First-principles data

[r²SCAN] Y3Ni6Si2 [Im-3m]: number of 4d electrons per yttrium atom in filled states = 2.3, DOS-weighted average of E − E_F over occupied Y 4d states = -2.52 eV, number of 3d electrons per nickel atom in filled states = 8.9, DOS-weighted average of E − E_F over occupied Ni 3d states = -2.13 eV, number of 3p electrons per silicon atom in filled states = 3.2, DOS-weighted average of E − E_F over occupied Si 3p states = -3.77 eV
[r²SCAN+U] Cs2KPuCl6 [P2_1/c]: number of 5p electrons per cesium atom in filled states = 6.0, mean energy of the filled cesium 5p states measured from the valence band edge = -7.69 eV, number of 3p electrons per potassium atom in filled states = 6.0, mean energy of the filled potassium 3p states measured from the valence band edge = -12.76 eV, number of 6d electrons per plutonium atom in filled states = 1.8, number of 5f electrons per plutonium atom in filled states = 5.2
[r²SCAN] Bi5In2O12 [C2/m]: number of 6s electrons per bismuth atom in filled states = 1.6, DOS-weighted average of E − E_F over occupied Bi 6s states = -8.68 eV, number of 6p electrons per bismuth atom in filled states = 1.3, DOS-weighted average of E − E_F over occupied Bi 6p states = -3.95 eV, number of 5s electrons per indium atom in filled states = 0.5, DOS-weighted average of E − E_F over occupied In 5s states = -5.27 eV
[r²SCAN+U] CeZr2MoO8 [Cmmm]: number of 5d electrons per cerium atom in filled states = 1.4, mean energy of the filled cerium 5d states measured from the valence band edge = -4.27 eV, number of 4f electrons per cerium atom in filled states = 0.9, mean energy of the filled cerium 4f states measured from the valence band edge = -2.42 eV, number of 4d electrons per zirconium atom in filled states = 1.7, mean energy of the filled zirconium 4d states measured from the valence band edge = -4.33 eV
[r²SCAN+rVV10] TlAc4I5 [C2/m]: number of 6s electrons per thallium atom in filled states = 1.2, DOS-weighted average of E − E_F over occupied Tl 6s states = -6.77 eV, number of 6p electrons per thallium atom in filled states = 2.4, DOS-weighted average of E − E_F over occupied Tl 6p states = -1.32 eV, number of 6d electrons per actinium atom in filled states = 2.1, number of 5f electrons per actinium atom in filled states = 0.3
[r²SCAN] Sr2RhAg3Sn4 [P-4m2]: number of 5p electrons per tin atom in filled states = 3.2, DOS-weighted average of E − E_F over occupied Sn 5p states = -2.67 eV
[r²SCAN] HfSnF6 [Fm-3m]: number of 2p electrons per fluorine atom in filled states = 5.6, mean energy of the filled fluorine 2p states measured from the valence band edge = -3.90 eV
[r²SCAN+U] RbCeCl4 [Pnma]: number of 4p electrons per rubidium atom in filled states = 6.0, mean energy of the filled rubidium 4p states measured from the valence band edge = -9.60 eV, number of 5d electrons per cerium atom in filled states = 1.5, number of 4f electrons per cerium atom in filled states = 1.2, mean energy of the filled cerium 4f states measured from the valence band edge = -0.18 eV, number of 3p electrons per chlorine atom in filled states = 5.5
[r²SCAN] MoRhPt2 [I-4m2]: number of 4d electrons per molybdenum atom in filled states = 5.1, DOS-weighted average of E − E_F over occupied Mo 4d states = -3.24 eV, number of 4d electrons per rhodium atom in filled states = 8.2, DOS-weighted average of E − E_F over occupied Rh 4d states = -2.96 eV, number of 5d electrons per platinum atom in filled states = 8.8, DOS-weighted average of E − E_F over occupied Pt 5d states = -4.00 eV
[r²SCAN+rVV10] CsCl-type USb: number of 6d electrons per uranium atom in filled states = 2.6, number of 5f electrons per uranium atom in filled states = 3.0, DOS-weighted average of E − E_F over occupied U 5f states = -0.64 eV, number of 5s electrons per antimony atom in filled states = 1.4, DOS-weighted average of E − E_F over occupied Sb 5s states = -9.32 eV, number of 5p electrons per antimony atom in filled states = 3.2
[r²SCAN+rVV10] C4H14N2O11S2U [C2/c]: number of 3p electrons per sulfur atom in filled states = 1.2, mean energy of the filled sulfur 3p states measured from the valence band edge = -5.86 eV
[r²SCAN] MgRuP [P4/nmm]: number of 4d electrons per ruthenium atom in filled states = 7.5, DOS-weighted average of E − E_F over occupied Ru 4d states = -3.29 eV, number of 3p electrons per phosphorus atom in filled states = 3.9, DOS-weighted average of E − E_F over occupied P 3p states = -5.19 eV
[r²SCAN] La3AlSi2 [Pnma]: number of 3p electrons per silicon atom in filled states = 3.0, DOS-weighted average of E − E_F over occupied Si 3p states = -2.03 eV
[r²SCAN+rVV10] C18H16N2O6 [P-1]: number of 2p electrons per carbon atom in filled states = 2.6, mean energy of the filled carbon 2p states measured from the valence band edge = -5.10 eV, number of 1s electrons per hydrogen atom in filled states = 0.6, mean energy of the filled hydrogen 1s states measured from the valence band edge = -6.35 eV, number of 2p electrons per oxygen atom in filled states = 4.7, mean energy of the filled oxygen 2p states measured from the valence band edge = -4.39 eV
[r²SCAN] Y6ScIn5 [Immm]: number of 5p electrons per indium atom in filled states = 2.3, DOS-weighted average of E − E_F over occupied In 5p states = -1.92 eV
[r²SCAN+U] V3(P2O7)2 [P2_1/c]: number of 3d electrons per vanadium atom in filled states = 3.2, DOS-weighted average of E − E_F over occupied V 3d states = -2.67 eV, number of 3p electrons per phosphorus atom in filled states = 1.0, DOS-weighted average of E − E_F over occupied P 3p states = -7.96 eV, number of 2p electrons per oxygen atom in filled states = 4.8, DOS-weighted average of E − E_F over occupied O 2p states = -5.77 eV
[r²SCAN] Li2PtCl6 [Pnnm]: number of 5d electrons per platinum atom in filled states = 8.0, mean energy of the filled platinum 5d states measured from the valence band edge = -3.38 eV, number of 3p electrons per chlorine atom in filled states = 5.4, mean energy of the filled chlorine 3p states measured from the valence band edge = -1.89 eV
[r²SCAN+rVV10] ScTiTe4 [P2/m]: number of 3d electrons per scandium atom in filled states = 1.8, number of 3d electrons per titanium atom in filled states = 2.8, DOS-weighted average of E − E_F over occupied Ti 3d states = -1.97 eV, number of 5s electrons per tellurium atom in filled states = 1.8, DOS-weighted average of E − E_F over occupied Te 5s states = -10.58 eV, number of 5p electrons per tellurium atom in filled states = 4.4
[r²SCAN+U+rVV10] HfVI6 [P-31m]: number of 5d electrons per hafnium atom in filled states = 2.7, number of 3d electrons per vanadium atom in filled states = 3.7, mean energy of the filled vanadium 3d states measured from the valence band edge = -0.82 eV, number of 5p electrons per iodine atom in filled states = 5.3, mean energy of the filled iodine 5p states measured from the valence band edge = -2.05 eV
[r²SCAN] CrMn5Co2 [I4/mmm]: number of 3d electrons per chromium atom in filled states = 5.0, DOS-weighted average of E − E_F over occupied Cr 3d states = -2.94 eV, number of 3d electrons per manganese atom in filled states = 5.7, DOS-weighted average of E − E_F over occupied Mn 3d states = -3.18 eV, number of 3d electrons per cobalt atom in filled states = 7.9, DOS-weighted average of E − E_F over occupied Co 3d states = -2.23 eV
[r²SCAN] Hf2SbAs [P6_3/mmc]: number of 4s electrons per arsenic atom in filled states = 1.4, DOS-weighted average of E − E_F over occupied As 4s states = -12.47 eV, number of 4p electrons per arsenic atom in filled states = 3.7, DOS-weighted average of E − E_F over occupied As 4p states = -4.50 eV
[r²SCAN] Pt2MnSi [Cmcm]: number of 5d electrons per platinum atom in filled states = 9.0, DOS-weighted average of E − E_F over occupied Pt 5d states = -4.16 eV, number of 3d electrons per manganese atom in filled states = 5.5, DOS-weighted average of E − E_F over occupied Mn 3d states = -3.28 eV, number of 3p electrons per silicon atom in filled states = 2.9, DOS-weighted average of E − E_F over occupied Si 3p states = -5.27 eV
[r²SCAN] VSb(SeO3)4 [P21/c]: number of 3d electrons per vanadium atom in filled states = 3.0, mean energy of the filled vanadium 3d states measured from the valence band edge = -2.18 eV, number of 5s electrons per antimony atom in filled states = 0.7, mean energy of the filled antimony 5s states measured from the valence band edge = -11.47 eV, number of 5p electrons per antimony atom in filled states = 1.0, mean energy of the filled antimony 5p states measured from the valence band edge = -7.68 eV
[r²SCAN] Y4GaSnN [Cmcm]: number of 5s electrons per tin atom in filled states = 1.3, DOS-weighted average of E − E_F over occupied Sn 5s states = -7.71 eV, number of 5p electrons per tin atom in filled states = 3.3, DOS-weighted average of E − E_F over occupied Sn 5p states = -2.18 eV, number of 2p electrons per nitrogen atom in filled states = 4.1, DOS-weighted average of E − E_F over occupied N 2p states = -3.94 eV
[r²SCAN] Ba2SrNb5O15 [P4/mbm]: number of 5p electrons per barium atom in filled states = 5.9, DOS-weighted average of E − E_F over occupied Ba 5p states = -13.74 eV, number of 4d electrons per niobium atom in filled states = 2.6, DOS-weighted average of E − E_F over occupied Nb 4d states = -6.38 eV, number of 2p electrons per oxygen atom in filled states = 4.9, DOS-weighted average of E − E_F over occupied O 2p states = -5.12 eV
[r²SCAN] La3Mg2Sb3O14 [R-3m]: number of 5p electrons per antimony atom in filled states = 1.1, mean energy of the filled antimony 5p states measured from the valence band edge = -4.13 eV, number of 2p electrons per oxygen atom in filled states = 5.0, mean energy of the filled oxygen 2p states measured from the valence band edge = -1.63 eV
[r²SCAN] Sc4SeS5 [C2/m]: number of 3d electrons per scandium atom in filled states = 1.6, number of 4p electrons per selenium atom in filled states = 4.8, mean energy of the filled selenium 4p states measured from the valence band edge = -3.15 eV, number of 3p electrons per sulfur atom in filled states = 4.8, mean energy of the filled sulfur 3p states measured from the valence band edge = -2.06 eV
[r²SCAN] Zr6CoGa2 [P-62m]: number of 4p electrons per gallium atom in filled states = 2.4, DOS-weighted average of E − E_F over occupied Ga 4p states = -2.01 eV
[r²SCAN+U] Sr2MnTeO6 [I4/m]: number of 3d electrons per manganese atom in filled states = 5.2, mean energy of the filled manganese 3d states measured from the valence band edge = -2.62 eV, number of 5s electrons per tellurium atom in filled states = 0.7, mean energy of the filled tellurium 5s states measured from the valence band edge = -10.67 eV, number of 5p electrons per tellurium atom in filled states = 1.2, mean energy of the filled tellurium 5p states measured from the valence band edge = -6.82 eV
[r²SCAN] TaNbFe [Ima2]: number of 5d electrons per tantalum atom in filled states = 4.0, DOS-weighted average of E − E_F over occupied Ta 5d states = -2.00 eV, number of 4d electrons per niobium atom in filled states = 4.3, DOS-weighted average of E − E_F over occupied Nb 4d states = -2.01 eV, number of 3d electrons per iron atom in filled states = 6.8, DOS-weighted average of E − E_F over occupied Fe 3d states = -2.39 eV
[r²SCAN] U2PN2 [P-3m1]: number of 6d electrons per uranium atom in filled states = 2.1, DOS-weighted average of E − E_F over occupied U 6d states = -3.91 eV, number of 5f electrons per uranium atom in filled states = 2.7, DOS-weighted average of E − E_F over occupied U 5f states = -1.37 eV, number of 3p electrons per phosphorus atom in filled states = 3.4, DOS-weighted average of E − E_F over occupied P 3p states = -2.43 eV
[r²SCAN] ZnCm6Si2S14 [P3]: number of 3p electrons per sulfur atom in filled states = 4.7, mean energy of the filled sulfur 3p states measured from the valence band edge = -2.21 eV